orthorhombic Ca1 Ni1 Si2 (Cmcm, No. 63), (010)-oriented surface, top layer Ca, then Si by r2SCAN -> work function Φ 1.98 eV
BaBiSbO6 (P-31c), Sb vacancy, in equilibrium with the phases into which the crystal would decompose by r2SCAN with HSE06 band edges -> midgap formation energy 3.41 eV
beta-ruthenium tetraphosphide, (111)-oriented surface, top layer P, then P and Ru by r2SCAN -> displacement of surface phosphorus atoms away from the middle of the slab 0.03 angstrom
W(S1−xOx)2 (x = 0.128) (R3m, No. 160), statistically disordered mixed crystal by HSE06 -> band gap from the valence band maximum to the conduction band edge near k = (0.17, 0.17, 0) 1.71 eV
orthorhombic Er1 H2 K3 O10 Si3 (Pnma, No. 62), oxygen vacancy defect (v_O), site 8d at 0.13 0.02 0.91 by r2SCAN with HSE06 band edges (remark: further charges may be stable; 4f levels left out) -> (+2/0) transition level above the valence band 2.93 eV, (+2/0) transition level below the conduction band 3.60 eV
monoclinic Ni1 Pd3 Si4 (P2_1/m, No. 11), (001)-oriented surface, top layer Si, then Pd, Pd, Si, Si and Ni by r2SCAN -> tensile surface stress τ averaged over in-plane directions 0.6 N/m
tetragonal Al2 Mn1 Te4 (I-42m, No. 121), (001)-oriented surface, top layer a half layer of Mn, then 2 Te, from the bulk band edges by HSE06 -> ionization potential (IP) 6.23 eV
tetragonal barium tetrafluorostannate (P4/nmm, No. 129) by r2SCAN+rVV10 -> area-normalized exfoliation energy 19.9 meV/Å^2, exfoliation energy E_exf 31 meV atom⁻¹, monolayer ionization energy 5.95 eV
orthorhombic Mg1 Se2 Zn1 (Pmn2_1, No. 31), substitutional lithium impurity at the zinc site (Li_Zn), in the growth that favours it most by r2SCAN+rVV10 with HSE06 band edges (remark: further charges may be stable) -> midgap formation energy 0.02 eV
NiRu2Ga3 (Cmmm), (010) surface, ending in Ga over Ru by r2SCAN -> work function Φ 4.73 eV
chalcopyrite BeSnAs2 (I-42d, No. 122), substitutional aluminum impurity at the beryllium site (Al_Be), in the growth that favours it most by r2SCAN with HSE06 band edges -> E_f(q = +1, E_F = E_VBM) -0.30 eV, E_f(q = 0, E_F = E_VBM) 1.01 eV
orthorhombic Cr1 N2 W1 (Amm2, No. 38), (011)-oriented surface, top layer Cr, then W by r2SCAN -> work function Φ 4.96 eV